Computed values

At the a mean-field microkinetic model on optB88-vdW//rev-vdW-DF2 (worse than guessing on published processes) level, thermal ALD of Mo3Si on Si-terminated Mo3Si(110) using MoBr4 and then Si3H8 (doses: 10 Pa for 2 s then 100 Pa for 10 s, with 5 s purges) (remark: this model missed its lab check; growth from the precursor alone may be false; some by-products' volatility is assumed; self-limited growth, off the film's composition; the amount may depend on the film's assumed reach) shows a net Mo growth per cycle (200 °C) of 10 atoms/nm², a net Si growth per cycle (200 °C) of 20 atoms/nm², a net Mo growth per cycle (300 °C) of 18 atoms/nm², a net Si growth per cycle (300 °C) of 37 atoms/nm², a net Mo growth per cycle (400 °C) of 19 atoms/nm² and a net Si growth per cycle (400 °C) of 38 atoms/nm². According to a mean-field microkinetic model on optB88-vdW//rev-vdW-DF2 (worse than guessing on published processes), molybdenum thermal ALD on the Mo(321) surface by alternating MoCl5 and B2H6 pulses (doses: 10 Pa for 2 s then 100 Pa for 10 s, with 5 s purges) (remark: this model missed its lab check; every site acts as a step edge in the model; saturation is unsure, as dense layers rebuild the surface; self-limited growth) has a net Mo growth per cycle (300 °C) of 5.4 atoms/nm² and a net Mo growth per cycle (400 °C) of 5.7 atoms/nm². At the a mean-field microkinetic model on RPBE//rev-vdW-DF2 (worse than guessing on published processes) level, thermal MoSi2 ALD (MoF5 → SiH4) on the Si-terminated (10-11) face of hexagonal-phase MoSi2 (doses: 10 Pa for 2 s then 100 Pa for 10 s, with 5 s purges) (remark: this model missed its lab check; some by-products' volatility is assumed; saturation is unsure, as dense layers rebuild the surface; self-limited growth, off the film's composition) shows a net Mo growth per cycle (200 °C) of 0.22 atoms/nm² and a net Si growth per cycle (200 °C) of 0.072 atoms/nm².